Simulation summary

MgZr3Ti2 (P4/mmm), neutral Mg vacancy, 24-atom cell by PBEsol => electronic density of states near the Fermi level (within about 0.4 eV) 1.188 states/eV per atom